First-principles data

## InPSe₃S in P1, no. 1
r2SCAN and r2SCAN+rVV10 results
largest electro-optic tensor element rij: 11.6 pm/V
maximum electro-optic figure of merit n³r: 189 pm/V
maximum electro-optic figure of merit n³r/ε (ε along the field): 19.9 pm/V

## Nb₃B₃C in Cmcm, no. 63
r²SCAN results
plasma frequency: 4.1 eV
rms electron speed at EF: 0.55 ×10⁶ m/s
spin-summed Fermi-level DOS: 0.22 per eV per atom
electron-phonon interaction constant λel-ph: 0.54
λtr: 0.67
median phonon energy weighted by α_tr²F(ω)/ω: 21 meV

## SmZn5 in P6/mmm
r²SCAN results
bulk resistivity at room temperature: 23.0 micro-ohm cm

## MgZnTe2 in P-4m2, electrons
HSE06+SOC results
Seebeck coefficient S at T = 900 K and doping concentration 1e+18 cm⁻³: -448 μV K⁻¹
Seebeck coefficient S at T = 900 K and doping concentration 1e+19 cm⁻³: -265 μV K⁻¹
Seebeck coefficient S at T = 900 K and doping concentration 1e+20 cm⁻³: -146 μV K⁻¹

## Sc₂TeSe₂ in Immm, no. 71
r2SCAN+rVV10 and r2SCAN results
frequency of the strongest IR mode: 188 cm⁻¹
band strength A of the most intense IR absorption: 1196 km/mol
total IR intensity: 3264 km/mol
highest polar longitudinal optical phonon frequency: 312 cm⁻¹

## GaCr(BO3)2 in R-3
r2SCAN+U and HSE06 results
high-frequency dielectric constant: 3.70
lattice contribution to the permittivity ε_latt: 5.12
index of refraction: 1.92
birefringence δ: 0.101
reflectivity below the band gap: 0.100
αel: 9.75 Å³ per formula unit

## CaZnF₄ in I4₁/amd, no. 141
r²SCAN results
static relative permittivity: 7.5

## GaAlCrF₆ in C2, no. 5
r2SCAN+U and HSE06 results
high-frequency dielectric constant: 2.30
lattice contribution to the permittivity ε_latt: 9.55
index of refraction: 1.52
birefringence δ: 0.013
reflectivity below the band gap: 0.042
αel: 9.73 Å³ per formula unit